HISS run on Kr [Fm-3m, No. 225], under an applied pressure of 6 GPa finished: calculated energy gap = 9.77 eV; vs lab value: Kr (solid) at ambient pressure: band gap 11.6 eV (ionization to conduction band bottom)
DFT (r2SCAN) run on K2TiN2 [P-3m1, No. 164], +2.4% equibiaxial strain in (0001), other strain components zero finished: mean nearest-neighbour (NN) spacing = 2.337 Å, shortest K–neighbor distance in the first coordination shell = 2.623 Å, d_max from K to its first coordination shell = 2.623 Å